Relaxed structures from a DFT study of a Ga vacancy near the interface of Al2SiO5 on GaN(0001)

They can include metastable forms and reference structures, such as a clean host or a free molecule. Learned potentials proposed many of the starting structures, and made any amorphous part.

A periodic cell (Al30Ga74H4N75O76Si15, charge -3), relaxed in r2SCAN:
274
Lattice="11.4785 0 0 -0.4415 11.47 0 0.5053 -0.5656 23.5528" pbc="T T T"
N 3.592 0.92 0.012
N 0.474 1.659 0.044
N 7.237 8.605 0.045
N 0.994 10.13 0.022
N 2.699 3.96 0.069
N 8.078 5.547 0.072
N 10.282 7.84 0.053
N 9.383 10.867 0.073
Ga 8.463 0.713 0.537
Ga 5.386 1.495 0.506
Ga 7.572 3.731 0.577
Ga 4.51 4.51 0.59
Ga 1.417 5.284 0.641
Ga 9.879 5.997 0.626
Ga 6.697 6.82 0.644
Ga 3.641 7.528 0.571
Ga 5.845 9.829 0.589
Ga 2.815 10.557 0.609
Ga 2.252 2.189 0.711
Ga 10.704 2.994 0.678
Ga 0.587 8.327 0.666
Ga 8.941 9.079 0.738
Ga -0.325 11.38 0.732
N 8.481 0.682 2.494
N 5.413 1.446 2.453
N 7.606 3.738 2.522
N 4.524 4.489 2.527
N 3.619 7.549 2.538
N 5.848 9.879 2.536
N 2.756 10.601 2.536
N 2.302 2.185 2.603
N 10.701 2.981 2.591
N 1.42 5.293 2.56
N 9.826 6.037 2.57
N 6.724 6.808 2.584
N 0.565 8.324 2.585
N 8.951 9.097 2.642
N -0.333 11.37 2.624
Ga 6.712 0.195 3.2
Ga 8.932 2.468 3.205
Ga 5.83 3.22 3.178
Ga 11.153 4.758 3.233
Ga 8.049 5.522 3.201
Ga 4.943 6.265 3.202
Ga 10.28 7.813 3.248
Ga 7.158 8.593 3.226
Ga 4.071 9.34 3.209
Ga 3.643 0.924 3.258
Ga 0.565 1.701 3.341
Ga 2.753 3.978 3.264
Ga 1.883 7.041 3.259
Ga 1.011 10.115 3.251
Ga 9.376 10.9 3.256
N 6.769 0.178 5.146
N 3.766 0.803 5.099
N 8.902 2.483 5.147
N 5.838 3.23 5.123
N 2.778 4.143 5.106
N 4.982 6.289 5.144
N 0.402 1.658 5.179
N 11.138 4.768 5.167
N 8.055 5.529 5.152
N 1.852 7.086 5.191
N 10.269 7.825 5.189
N 7.164 8.591 5.168
N 4.083 9.304 5.154
N 0.992 10.117 5.188
N 9.37 10.857 5.187
Ga 0.129 -0.048 5.827
Ga 8.517 0.692 5.79
Ga 5.357 1.446 5.766
Ga 10.726 2.958 5.786
Ga 7.583 3.734 5.77
Ga 4.468 4.478 5.76
Ga 1.458 5.235 5.786
Ga 9.83 6.03 5.787
Ga 6.713 6.802 5.775
Ga 3.644 7.537 5.791
Ga 0.563 8.358 5.835
Ga 8.928 9.097 5.804
Ga 5.824 9.876 5.781
Ga 2.767 10.656 5.802
N 5.4 1.457 7.731
N 7.598 3.738 7.733
N 4.513 4.513 7.729
N 9.835 6.041 7.738
N 6.713 6.801 7.732
N 3.649 7.553 7.75
N 5.833 9.867 7.749
N 11.568 -0.109 7.812
N 8.513 0.686 7.754
N 10.689 2.986 7.754
N 1.432 5.285 7.751
N 0.569 8.361 7.799
N 8.933 9.089 7.766
N 2.755 10.597 7.787
Ga 6.727 0.2 8.334
N 2.309 2.196 8.29
Ga 8.055 5.533 8.309
Ga 3.649 0.912 8.389
Ga 0.523 1.695 8.375
Ga 8.94 2.478 8.368
Ga 5.811 3.241 8.352
Ga 2.753 4 8.366
Ga 11.165 4.753 8.358
Ga 4.947 6.271 8.391
Ga 1.891 7.053 8.388
Ga 10.281 7.826 8.371
Ga 7.157 8.583 8.362
Ga 4.071 9.323 8.416
Ga 9.363 10.867 8.428
Ga 1.002 10.149 8.472
N 8.077 5.553 10.247
N 6.735 0.223 10.271
N 8.934 2.499 10.344
N 5.812 3.264 10.314
N 11.171 4.759 10.329
N 1.9 7.068 10.337
N 10.311 7.817 10.322
N 7.152 8.57 10.312
N 3.693 0.856 10.424
N 0.436 1.673 10.406
N 2.757 4.067 10.393
N 4.954 6.265 10.363
N 4.086 9.286 10.383
N 9.31 10.845 10.427
N 0.989 10.171 10.514
Ga 2.294 2.194 10.661
Ga 7.588 3.796 10.84
Ga 5.415 1.456 10.932
Ga 9.837 6.04 10.851
Ga 6.72 6.784 10.883
Ga 0.592 8.331 10.946
Ga 5.851 9.889 10.886
Ga 8.453 0.717 10.961
Ga 10.691 3.004 10.979
Ga 4.497 4.513 11.03
Ga 1.446 5.305 10.962
Ga 8.912 9.017 11.018
Ga 11.486 -0.067 11.061
Ga 3.652 7.52 11.107
Ga 2.838 10.583 11.128
H 9.005 8.646 12.504
O 6.016 10.342 12.61
O 2.242 2.105 12.661
O 7.572 3.849 12.701
O 9.79 5.695 12.716
O 6.836 6.425 12.685
O 8.352 1.103 12.849
O 5.463 1.827 12.802
O 0.962 8.181 12.781
O 11.089 0.365 12.941
O 11.084 3.172 12.91
O 4.184 4.178 12.921
O 1.187 5.476 12.882
O 3.583 7.088 12.904
O 3.312 10.342 12.91
Al 7.106 2.279 13.398
Al 0.652 1.794 13.451
Al 3.839 2.258 13.538
Al 11.145 4.846 13.476
Al 8.184 5.442 13.493
Al 2.151 6.688 13.78
Al 9.517 0.219 13.904
O 8.143 10.123 14.029
Si 6.454 10.096 14.099
Si 0.553 8.836 14.199
Al 6.346 7.057 14.283
Si 4.274 4.774 14.444
Si 2.871 10.796 14.367
O 10.498 8.876 14.516
O 1.318 10.233 14.455
O 3.466 0.897 14.595
O 8.121 7.057 14.629
O 5.953 8.667 14.646
Al 8.827 8.654 14.85
O 8.711 4.508 14.894
O 5.55 5.617 14.865
O 0.805 1.732 15.143
O 7.102 2.412 15.074
O 4.063 3.257 15.121
O 2.95 5.532 15.103
O 1.171 7.566 15.108
O 6.467 -0.27 15.167
O 11.179 5.27 15.262
O 9.734 0.76 15.505
O 3.54 10.294 15.849
Si 9.75 4.776 16.018
Al 0.097 6.767 16.433
O 8.627 9.262 16.426
Al 1.026 0.802 16.517
Al 5.593 -0.355 16.648
Si 6.639 2.438 16.56
Al 3.582 2.42 16.715
O 5.265 1.531 16.82
O 10.107 3.372 16.811
O 1.779 3.525 16.927
O 0.741 10.566 16.877
Al 9.467 1.424 17.031
Al 2.784 5.066 16.951
O 9.691 6.12 16.963
O 6.586 3.89 17.21
O 2.654 0.982 17.265
O 1.46 6.189 17.423
O 11.151 8.142 17.433
Al 2.638 10.652 17.389
O 7.723 1.58 17.501
Al 0.243 3.238 17.653
O 3.992 3.89 17.744
O 3.884 6.615 17.683
O 6.713 6.779 17.727
Si 8.138 9.717 17.84
O 6.522 10.142 17.767
O 11.315 1.395 17.856
Si 0.378 9.426 17.987
Al 8.431 6.732 18.235
O 2.016 9.065 18.206
O 4.194 10.823 18.219
O 9.343 -0.264 18.26
Si 5.319 6.897 18.512
Al 2.408 7.329 18.459
Al 5.547 4.075 18.592
O 8.436 8.447 18.816
O 11.318 4.105 19.099
Al 10.74 0.179 19.247
O 4.961 8.31 19.24
Al 5.427 10.066 19.218
O 11.223 10.213 19.209
O 9.183 2.526 19.288
O 8.829 5.291 19.262
Al 7.551 1.728 19.374
O 5.375 5.584 19.535
O 6.208 2.815 19.621
Si 9.768 4.053 19.611
O 7.071 0.095 19.983
O 2.058 6.949 20.058
O 10.681 0.91 20.903
O 5.346 10.011 21.074
O 10.128 3.756 21.235
O 1.737 -0.387 21.276
O 7.719 2.023 21.295
O 1.426 2.558 21.282
O 2.323 4.724 21.297
O 9.379 7.313 21.286
O 6.355 7.499 21.331
O 2.929 9.04 21.342
O 8.034 9.847 21.32
O 4.62 2.645 21.386
O 0.227 5.994 21.437
O 0.239 8.625 21.432
Si 6.259 2.948 21.511
O 6.715 4.492 21.473
Al 5.678 5.878 21.525
Si 2.441 6.348 21.501
O 4.063 6.679 21.479
Si 6.75 10.792 21.484
Al 9.459 2.119 21.612
Al 0.458 4.223 21.579
Al 4.604 8.438 21.561
Al 7.926 8.138 21.711
Al 0.845 0.984 21.758
Al 3.054 3.204 21.791
Si 1.518 9.58 21.813
Si 10.864 7.301 21.854
H 4.046 0.351 22.545
H 8.536 4.993 22.605
H 9.886 10.228 22.608
N 7.183 -0.341 23.242
N 6.327 2.689 23.384
N 2.314 6.52 23.35
N 9.471 1.923 23.464
N 11.688 4.158 23.496
N 5.478 5.716 23.515
N 4.63 8.731 23.494

A periodic cell (Al30Ga74H4N75O76Si15, charge -2, net moment 1 μB), relaxed in r2SCAN:
274
Lattice="11.4785 0 0 -0.4415 11.47 0 0.5053 -0.5656 23.5528" pbc="T T T"
N 3.594 0.919 0.008
N 0.472 1.658 0.042
N 7.239 8.605 0.042
N 0.996 10.131 0.021
N 2.698 3.96 0.073
N 8.078 5.549 0.071
N 10.284 7.842 0.054
N 9.383 10.867 0.069
Ga 8.464 0.717 0.521
Ga 5.389 1.494 0.497
Ga 7.575 3.73 0.564
Ga 4.514 4.511 0.574
Ga 1.415 5.29 0.626
Ga 9.879 6 0.618
Ga 6.699 6.823 0.634
Ga 3.642 7.531 0.555
Ga 5.847 9.83 0.578
Ga 2.818 10.553 0.596
Ga 2.248 2.181 0.691
Ga 10.698 2.997 0.661
Ga 0.587 8.331 0.659
Ga 8.941 9.08 0.731
Ga -0.326 11.378 0.722
N 8.482 0.683 2.486
N 5.414 1.446 2.45
N 7.605 3.738 2.516
N 4.522 4.491 2.528
N 3.619 7.552 2.534
N 5.849 9.879 2.531
N 2.758 10.604 2.531
N 2.3 2.18 2.596
N 10.698 2.982 2.581
N 1.424 5.291 2.561
N 9.828 6.037 2.567
N 6.724 6.807 2.581
N 0.566 8.323 2.585
N 8.951 9.096 2.639
N -0.333 11.368 2.618
Ga 6.718 0.192 3.189
Ga 3.653 0.918 3.237
Ga 8.929 2.466 3.194
Ga 5.836 3.216 3.167
Ga 2.751 3.968 3.165
Ga 11.146 4.756 3.223
Ga 8.049 5.521 3.191
Ga 4.946 6.274 3.184
Ga 1.885 7.048 3.242
Ga 10.279 7.813 3.241
Ga 7.159 8.594 3.217
Ga 4.074 9.344 3.198
Ga 1.012 10.117 3.244
Ga 9.374 10.899 3.248
Ga 0.549 1.697 3.319
N 6.765 0.176 5.138
N 3.764 0.829 5.089
N 8.904 2.477 5.139
N 5.841 3.226 5.12
N 2.797 4.213 5.061
N 8.049 5.526 5.146
N 4.958 6.28 5.137
N 4.078 9.318 5.149
N 0.419 1.672 5.165
N 11.131 4.762 5.162
N 1.862 7.06 5.184
N 10.271 7.823 5.184
N 7.16 8.586 5.163
N 0.996 10.114 5.183
N 9.375 10.863 5.181
Ga 0.134 -0.041 5.826
Ga 8.515 0.688 5.79
Ga 5.371 1.441 5.772
Ga 10.718 2.95 5.789
Ga 7.595 3.731 5.772
Ga 4.534 4.483 5.792
Ga 1.399 5.263 5.819
Ga 9.818 6.032 5.786
Ga 6.712 6.8 5.773
Ga 3.644 7.554 5.799
Ga 0.56 8.356 5.834
Ga 8.929 9.099 5.801
Ga 5.826 9.875 5.781
Ga 2.762 10.67 5.806
N 5.399 1.457 7.73
N 7.598 3.736 7.73
N 4.51 4.512 7.733
N 9.833 6.039 7.733
N 6.708 6.798 7.726
N 3.648 7.556 7.748
N 5.832 9.866 7.744
N 11.571 -0.104 7.806
N 8.511 0.685 7.75
N 10.689 2.983 7.751
N 1.432 5.281 7.755
N 0.571 8.359 7.791
N 8.933 9.089 7.759
N 2.756 10.606 7.784
N 2.311 2.207 8.125
Ga 6.725 0.199 8.337
Ga 8.053 5.532 8.311
Ga 3.634 0.932 8.386
Ga 0.544 1.702 8.371
Ga 8.941 2.474 8.371
Ga 5.816 3.236 8.363
Ga 2.749 3.986 8.388
Ga 11.156 4.748 8.367
Ga 4.945 6.276 8.4
Ga 1.891 7.057 8.395
Ga 10.28 7.825 8.369
Ga 7.157 8.582 8.36
Ga 4.069 9.331 8.418
Ga 9.365 10.869 8.424
Ga 1.002 10.151 8.469
N 8.076 5.551 10.245
N 6.728 0.223 10.27
N 8.938 2.495 10.343
N 5.813 3.264 10.317
N 11.17 4.758 10.328
N 1.899 7.063 10.336
N 10.311 7.815 10.315
N 7.15 8.569 10.306
N 3.675 0.875 10.416
N 0.46 1.679 10.396
N 2.753 4.049 10.396
N 4.949 6.263 10.364
N 4.081 9.289 10.381
N 9.311 10.848 10.419
N 0.987 10.169 10.505
Ga 2.292 2.196 10.753
Ga 7.592 3.794 10.846
Ga 5.409 1.456 10.935
Ga 9.835 6.04 10.855
Ga 6.72 6.783 10.887
Ga 0.59 8.33 10.947
Ga 5.849 9.887 10.887
Ga 8.449 0.714 10.96
Ga 10.695 3.001 10.979
Ga 4.498 4.511 11.042
Ga 1.442 5.303 10.969
Ga 8.912 9.018 11.013
Ga 11.489 -0.065 11.055
Ga 3.649 7.523 11.111
Ga 2.833 10.587 11.123
H 9.005 8.642 12.496
O 6.016 10.338 12.608
O 2.24 2.103 12.694
O 7.572 3.842 12.703
O 9.79 5.69 12.714
O 6.834 6.418 12.684
O 8.351 1.095 12.843
O 5.462 1.822 12.803
O 0.961 8.18 12.774
O 11.089 0.365 12.931
O 11.087 3.167 12.906
O 4.181 4.171 12.925
O 1.185 5.469 12.881
O 3.58 7.083 12.902
O 3.309 10.361 12.903
Al 7.108 2.271 13.402
Al 0.639 1.789 13.473
Al 11.141 4.841 13.483
Al 8.185 5.438 13.499
Al 3.85 2.251 13.562
Al 2.153 6.678 13.786
Al 9.514 0.205 13.895
O 8.142 10.112 14.025
Si 6.453 10.09 14.097
Si 0.553 8.83 14.195
Al 6.346 7.052 14.285
Si 2.871 10.792 14.37
Si 4.277 4.77 14.45
O 10.496 8.875 14.505
O 1.321 10.225 14.452
O 3.465 0.892 14.61
O 8.122 7.048 14.627
O 5.949 8.662 14.643
Al 8.829 8.646 14.85
O 8.724 4.497 14.891
O 5.554 5.611 14.865
O 7.106 2.408 15.077
O 4.071 3.253 15.13
O 2.95 5.525 15.106
O 1.167 7.558 15.102
O 6.469 -0.272 15.163
O 0.799 1.733 15.159
O 11.183 5.261 15.267
O 9.733 0.755 15.49
O 3.543 10.286 15.848
Si 9.752 4.769 16.024
Al 0.097 6.763 16.433
O 8.627 9.251 16.425
Al 1.039 0.81 16.534
Al 5.598 -0.361 16.645
Si 6.651 2.44 16.565
Al 3.597 2.415 16.73
O 5.279 1.529 16.828
O 10.104 3.37 16.83
O 1.777 3.522 16.944
O 0.746 10.571 16.877
Al 9.476 1.406 17.019
Al 2.782 5.06 16.957
O 9.691 6.118 16.963
O 6.593 3.893 17.213
O 2.665 0.981 17.277
O 1.46 6.187 17.422
O 11.152 8.144 17.425
Al 2.643 10.647 17.39
O 7.743 1.593 17.509
Al 0.24 3.24 17.672
O 3.997 3.89 17.748
O 3.886 6.616 17.686
O 6.711 6.783 17.727
Si 8.139 9.713 17.837
O 6.524 10.139 17.762
O 11.312 1.394 17.864
Si 0.38 9.426 17.983
O 9.349 -0.268 18.249
Al 8.43 6.735 18.232
O 2.017 9.063 18.202
O 4.199 10.819 18.217
Si 5.319 6.9 18.515
Al 2.409 7.33 18.453
Al 5.553 4.079 18.591
O 8.436 8.448 18.82
O 11.317 4.106 19.123
Al 10.742 0.17 19.246
Al 5.431 10.067 19.216
O 11.227 10.207 19.21
O 9.178 2.531 19.349
O 8.825 5.298 19.265
O 4.962 8.309 19.254
Al 7.548 1.727 19.376
O 5.378 5.586 19.539
O 6.206 2.816 19.625
Si 9.763 4.067 19.629
O 7.079 0.089 19.973
O 2.062 6.952 20.053
O 10.683 0.906 20.9
O 5.348 10.016 21.075
O 1.743 -0.383 21.277
O 7.699 2.004 21.309
O 1.424 2.56 21.285
O 10.123 3.778 21.255
O 2.325 4.724 21.3
O 9.383 7.306 21.288
O 6.357 7.497 21.332
O 2.93 9.039 21.343
O 8.039 9.849 21.324
O 4.617 2.636 21.393
O 0.248 6.004 21.445
O 0.237 8.632 21.433
Si 6.255 2.943 21.507
O 6.712 4.487 21.479
Al 5.677 5.876 21.512
Si 2.435 6.35 21.496
O 4.061 6.677 21.486
Al 4.608 8.436 21.544
Si 6.754 10.794 21.479
Al 9.451 2.126 21.579
Al 0.458 4.226 21.569
Al 7.929 8.137 21.702
Al 0.841 0.984 21.751
Al 3.052 3.203 21.788
Si 1.52 9.583 21.808
Si 10.868 7.306 21.852
H 4.049 0.349 22.541
H 8.54 4.997 22.604
H 9.887 10.226 22.603
N 7.184 -0.343 23.241
N 9.471 1.925 23.446
N 6.325 2.69 23.39
N 2.316 6.521 23.355
N 11.691 4.162 23.496
N 5.479 5.716 23.516
N 4.633 8.732 23.488

A periodic cell (Al30Ga74H4N75O76Si15, charge -2, net moment 1 μB), relaxed in r2SCAN:
274
Lattice="11.4785 0 0 -0.4415 11.47 0 0.5053 -0.5656 23.5528" pbc="T T T"
N 3.591 0.922 0.015
N 0.472 1.66 0.044
N 7.238 8.607 0.043
N 0.995 10.131 0.023
N 2.699 3.963 0.069
N 8.078 5.551 0.072
N 10.284 7.843 0.055
N 9.382 10.869 0.07
Ga 8.465 0.72 0.522
Ga 5.388 1.498 0.492
Ga 7.575 3.733 0.566
Ga 4.511 4.514 0.582
Ga 1.417 5.288 0.634
Ga 9.881 6 0.62
Ga 6.698 6.823 0.635
Ga 3.64 7.529 0.557
Ga 5.847 9.83 0.577
Ga 2.816 10.553 0.591
Ga 2.245 2.194 0.695
Ga 10.698 2.999 0.664
Ga 0.587 8.328 0.661
Ga 8.941 9.08 0.731
Ga -0.327 11.379 0.722
N 8.479 0.686 2.489
N 5.409 1.449 2.455
N 7.607 3.739 2.518
N 4.525 4.495 2.526
N 3.618 7.554 2.537
N 5.847 9.881 2.533
N 2.756 10.607 2.535
N 2.298 2.19 2.6
N 10.7 2.981 2.584
N 1.424 5.294 2.56
N 9.829 6.037 2.568
N 6.726 6.81 2.581
N 0.566 8.325 2.586
N 8.95 9.097 2.639
N -0.337 11.368 2.619
Ga 6.717 0.194 3.182
Ga 3.638 0.933 3.171
Ga 8.931 2.47 3.198
Ga 5.835 3.231 3.169
Ga 2.758 3.99 3.244
Ga 11.153 4.758 3.228
Ga 8.051 5.525 3.193
Ga 4.946 6.274 3.192
Ga 10.279 7.812 3.242
Ga 7.159 8.593 3.218
Ga 4.074 9.339 3.191
Ga 1.003 10.114 3.244
Ga 9.37 10.899 3.246
Ga 0.55 1.697 3.319
Ga 1.883 7.043 3.253
N 6.733 0.187 5.139
N 3.807 0.765 5.064
N 8.911 2.479 5.143
N 5.842 3.243 5.121
N 2.795 4.125 5.097
N 8.055 5.533 5.147
N 4.976 6.308 5.139
N 4.071 9.342 5.149
N 0.418 1.643 5.165
N 11.145 4.761 5.164
N 1.857 7.075 5.189
N 10.265 7.824 5.185
N 7.156 8.597 5.164
N 0.979 10.112 5.186
N 9.352 10.862 5.181
Ga 11.587 -0.055 5.833
Ga 8.507 0.697 5.793
Ga 5.403 1.487 5.797
Ga 10.74 2.952 5.789
Ga 7.599 3.743 5.772
Ga 4.479 4.499 5.769
Ga 1.462 5.221 5.791
Ga 9.833 6.026 5.786
Ga 6.715 6.805 5.776
Ga 3.639 7.548 5.795
Ga 0.554 8.341 5.837
Ga 8.924 9.095 5.805
Ga 5.826 9.874 5.791
Ga 2.726 10.609 5.841
N 8.505 0.686 7.75
N 5.394 1.461 7.736
N 7.6 3.736 7.731
N 4.513 4.517 7.73
N 1.437 5.279 7.749
N 9.836 6.037 7.734
N 6.712 6.801 7.73
N 3.648 7.559 7.747
N 5.829 9.869 7.749
N 11.564 -0.109 7.811
N 10.694 2.98 7.75
N 0.569 8.358 7.795
N 8.931 9.088 7.763
N 2.751 10.602 7.795
N 2.314 2.191 8.134
Ga 6.724 0.2 8.344
Ga 8.056 5.534 8.312
Ga 3.635 0.925 8.411
Ga 0.544 1.697 8.375
Ga 8.944 2.477 8.37
Ga 5.814 3.251 8.363
Ga 2.751 3.98 8.366
Ga 11.166 4.75 8.358
Ga 4.945 6.274 8.397
Ga 1.891 7.048 8.389
Ga 10.278 7.822 8.372
Ga 7.157 8.581 8.367
Ga 4.071 9.323 8.427
Ga 9.358 10.867 8.43
Ga 0.991 10.145 8.482
N 8.076 5.551 10.246
N 6.727 0.224 10.273
N 8.939 2.495 10.342
N 5.813 3.263 10.318
N 11.17 4.756 10.325
N 1.9 7.062 10.335
N 10.31 7.814 10.318
N 7.149 8.57 10.312
N 3.678 0.87 10.427
N 0.458 1.676 10.399
N 2.753 4.045 10.389
N 4.949 6.263 10.364
N 4.081 9.289 10.386
N 9.308 10.847 10.423
N 0.986 10.168 10.511
Ga 2.291 2.197 10.752
Ga 7.593 3.794 10.846
Ga 5.411 1.458 10.942
Ga 9.837 6.037 10.854
Ga 6.719 6.781 10.888
Ga 0.589 8.324 10.949
Ga 5.849 9.887 10.894
Ga 8.449 0.716 10.963
Ga 10.696 3.002 10.979
Ga 4.495 4.51 11.037
Ga 1.444 5.299 10.963
Ga 8.911 9.016 11.018
Ga 11.486 -0.065 11.06
Ga 3.648 7.519 11.113
Ga 2.832 10.583 11.133
H 9.006 8.642 12.501
O 6.014 10.349 12.612
O 2.239 2.102 12.694
O 7.573 3.844 12.703
O 9.79 5.69 12.715
O 6.835 6.418 12.685
O 8.351 1.097 12.845
O 5.463 1.824 12.807
O 0.961 8.18 12.777
O 11.088 0.364 12.934
O 11.086 3.167 12.906
O 4.179 4.171 12.925
O 1.186 5.469 12.879
O 3.579 7.082 12.904
O 3.31 10.354 12.909
Al 7.109 2.274 13.404
Al 0.639 1.789 13.474
Al 11.143 4.841 13.482
Al 8.185 5.439 13.499
Al 3.848 2.253 13.563
Al 2.151 6.678 13.786
Al 9.513 0.206 13.898
O 8.14 10.114 14.027
Si 6.452 10.092 14.1
Si 0.552 8.831 14.198
Al 6.345 7.053 14.285
Si 4.275 4.771 14.449
Si 2.871 10.791 14.374
O 10.495 8.878 14.507
O 1.319 10.225 14.456
O 3.465 0.892 14.609
O 8.121 7.05 14.628
O 5.946 8.663 14.64
O 8.722 4.499 14.893
O 5.552 5.612 14.865
Al 8.827 8.647 14.852
O 7.106 2.409 15.079
O 4.069 3.254 15.131
O 2.949 5.526 15.106
O 1.166 7.558 15.104
O 6.468 -0.271 15.167
O 0.799 1.734 15.16
O 11.182 5.262 15.266
O 9.732 0.757 15.493
O 3.542 10.288 15.852
Si 9.752 4.77 16.024
Al 0.096 6.764 16.435
O 8.625 9.252 16.427
Al 1.037 0.811 16.535
Al 5.596 -0.358 16.649
Si 6.649 2.442 16.567
Al 3.594 2.418 16.732
O 5.277 1.531 16.83
O 10.103 3.371 16.83
O 1.777 3.523 16.945
O 0.745 10.572 16.88
Al 9.475 1.41 17.022
Al 2.782 5.063 16.957
O 9.691 6.12 16.963
O 6.593 3.895 17.214
O 2.664 0.983 17.278
O 1.459 6.188 17.424
O 11.151 8.145 17.427
Al 2.642 10.649 17.393
O 7.741 1.593 17.511
Al 0.24 3.242 17.671
O 3.997 3.894 17.75
O 3.885 6.62 17.688
O 6.71 6.786 17.729
Si 8.138 9.714 17.839
O 6.523 10.14 17.765
O 11.311 1.396 17.865
Si 0.379 9.427 17.985
Al 8.429 6.737 18.233
O 2.016 9.065 18.205
O 4.197 10.822 18.221
O 9.348 -0.266 18.252
Si 5.318 6.903 18.517
Al 2.407 7.331 18.456
Al 5.553 4.082 18.593
O 8.435 8.45 18.823
O 11.316 4.108 19.122
Al 10.741 0.172 19.248
Al 5.43 10.07 19.219
O 11.225 10.208 19.212
O 9.178 2.533 19.346
O 8.825 5.3 19.266
O 4.961 8.311 19.258
Al 7.548 1.729 19.377
O 5.378 5.588 19.541
O 6.206 2.818 19.626
Si 9.763 4.069 19.629
O 7.078 0.091 19.975
O 2.061 6.957 20.057
O 10.682 0.908 20.902
O 5.348 10.018 21.078
O 1.741 -0.382 21.28
O 7.699 2.005 21.31
O 1.424 2.561 21.285
O 10.124 3.779 21.254
O 2.326 4.725 21.296
O 9.383 7.309 21.289
O 6.356 7.499 21.333
O 2.931 9.044 21.346
O 8.038 9.852 21.327
O 4.618 2.632 21.393
O 0.246 6.004 21.446
O 0.237 8.632 21.435
Si 6.254 2.944 21.508
O 6.711 4.488 21.48
Al 5.677 5.877 21.515
Si 2.435 6.35 21.498
O 4.061 6.679 21.485
Al 4.608 8.437 21.544
Si 6.754 10.797 21.48
Al 9.451 2.128 21.582
Al 0.459 4.226 21.572
Al 7.929 8.139 21.703
Al 0.841 0.987 21.753
Al 3.053 3.205 21.786
Si 1.519 9.584 21.809
Si 10.868 7.306 21.853
H 4.045 0.356 22.548
H 8.541 4.997 22.605
H 9.885 10.228 22.605
N 7.183 -0.34 23.245
N 9.47 1.927 23.449
N 6.325 2.692 23.392
N 2.315 6.521 23.354
N 11.691 4.162 23.497
N 5.478 5.718 23.516
N 4.632 8.732 23.491
